At the r²SCAN+rVV10 level, a C atom (in C12H10Co2O6; bonded to 3 C and Co) of reacted dicobalt hexacarbonyl tert-butylacetylene (rearranged) on bare monoclinic-phase ZrO₂ (-111) substrate (coverage 0.75 per nm²) (remark: other products may be lower) shows a shortest C–C bond length of 1.42 Å, a d_max(C–C) of 1.51 Å, a bond length d(C-Co) of 2.10 Å and a height above the topmost non-hydrogen atom of the adsorbate-free surface of 3.4 Å.
According to HSE06 at r²SCAN's lattice, Be on Al's site next to Te on As's site in zinc-blende AlAs (space group F-43m) (charge 0, C3v symmetry, local vibrational mode: the only one, 2-fold degenerate) has a harmonic mode frequency ω (64-site supercell, Brillouin zone sampled at one point) of 514 cm-1.
According to HSE06, substitutional H at the O site in amorphous HfO₂ between two Ru(0001) electrodes (9.0 Å from the electrode's outer plane at interface 1, in the amorphous HfO2, at a site bonded to 3 Hf, 10.5×10¹³ per cm²) (remark: one site in one model; includes another atom's leaving its site; run without spin) has a formal charge state of the defect at the electrode's EF of 3 e, an electron transfer to the electrode from the defect (QTAIM/Bader), number of electrons of 1.16, a nearest-neighbor distance of the H atom, to O of 0.990 Å and a qB(H), the net Bader charge of 0.62 e.
At the RPBE on r²SCAN geometries level, Rh incorporated on the Al sublattice in AlNTi₂ (space group No. 194) (remark: not checked against measurements) shows a dissolution energy of Rh with elemental bulk Rh and Al as reference states of -0.09 eV.